{"formula": "Cu2ZnMn5Te8", "sg": "P-4m2", "case": "double counting: fixed, bands: r2scan, kelvin: 600, wavelength: 5000", "xc": "r2SCAN+DMFT at 600 K with no U on the anions and a fixed double counting, paramagnetic, from the conductivity under 0.5 eV", "plasma energy from the DMFT conductivity integrated up to 0.5 eV [eV]": 2.08}
{"formula": "DyFeB₄", "sg": "Cmmm", "case": "double counting: fixed, bands: r2scan, kelvin: 600, wavelength: 5000", "xc": "r2SCAN+DMFT at 600 K with a fixed double counting, paramagnetic, from the conductivity under 0.5 eV", "plasma energy from the DMFT conductivity integrated up to 0.5 eV [eV]": 3.40}
{"formula": "Ni₇O₈", "sg": "C2/m", "case": "double counting: following, bands: r2scan, kelvin: 600, wavelength: 633", "xc": "r2SCAN+DMFT at 600 K with no U on the anions, paramagnetic, from the conductivity under 0.5 eV", "remark": "as a metal, which may be false", "plasma energy from the DMFT conductivity integrated up to 0.5 eV [eV]": 1.07}
{"formula": "HfFeSb", "sg": "F-43m", "case": "double counting: fixed, bands: r2scan, kelvin: 600, wavelength: 5000", "xc": "r2SCAN+DMFT at 600 K with no U on the anions and a fixed double counting, paramagnetic, from the conductivity under 0.5 eV", "plasma energy from the DMFT conductivity integrated up to 0.5 eV [eV]": 3.00}